First-principles data

crystal  space group  case  functional  remark  work function [eV]
Sn$_{4}$CdSe$_{5}$  -  (001) thin film, slab thickness ca. 15 Å, Miller indices {100} in the underlying cubic lattice, S substitution at the outermost Se positions  PBEsol  -  4.16
Nb$_{2}$CSb  R$\bar{3}$m  (11$\bar{2}$0) surface, slab thickness = 6.5 Å  BLYP  -  3.50
VUC$_{2}$  Pnma  (100) surface, slab thickness = 5.5 Å  r²SCAN  doubtful  3.23
W$_{3}$Zr$_{3}$N$_{4}$  C2  (100) surface, slab thickness = 11.8 Å  PBEsol  -  3.43